Ag1 Pd1 Pt4 (P4/mmm) by r2SCAN meta-GGA => mean Bader basin volume (Pd) 13.8 Å³, mean Bader basin volume (Pt) 16.1 Å³, mean Bader basin volume (Ag) 14.7 Å³
Au1 Fe3 Pd12 (P4/mmm) by r2SCAN meta-GGA => mean Bader basin volume (Fe) 10.7 Å³, mean Bader basin volume (Pd) 15.4 Å³, mean Bader basin volume (Au) 17.4 Å³
Ag2 Ba1 S2 Se2 Si1 (C2) by r2SCAN+rVV10 => mean Bader basin volume (Ag) 21.6 Å³, mean Bader basin volume (Ba) 26.4 Å³, mean Bader basin volume (Si) 6.8 Å³, mean Bader basin volume (Se) 30.9 Å³, mean Bader basin volume (S) 27.6 Å³
Ca1 Ge2 Mn2 (I4/mmm) by r2SCAN meta-GGA => mean Bader basin volume (Ca) 14.0 Å³, mean Bader basin volume (Mn) 15.1 Å³, mean Bader basin volume (Ge) 25.1 Å³
Ir1 Se6 Ti2 (C2/m) by r2SCAN+rVV10 => mean Bader basin volume (Ti) 9.4 Å³, mean Bader basin volume (Ir) 16.9 Å³, mean Bader basin volume (Se) 26.6 Å³
Pt7InSn2Bi2 (I4/mmm) by r2SCAN meta-GGA => mean Bader basin volume (Pt) 21.1 Å³, mean Bader basin volume (In) 12.9 Å³, mean Bader basin volume (Sn) 22.7 Å³, mean Bader basin volume (Bi) 24.3 Å³
Cl6 Na1 Rb2 U1 (P2₁/c) by r2SCAN+U => mean Bader basin volume (Rb) 29.3 Å³, mean Bader basin volume (Na) 9.3 Å³, mean Bader basin volume (U) 21.5 Å³, mean Bader basin volume (Cl) 36.8 Å³
Hf2Nb3Ga4 (P21/c) by r2SCAN meta-GGA => mean Bader basin volume (Hf) 15.9 Å³, mean Bader basin volume (Nb) 16.6 Å³, mean Bader basin volume (Ga) 19.2 Å³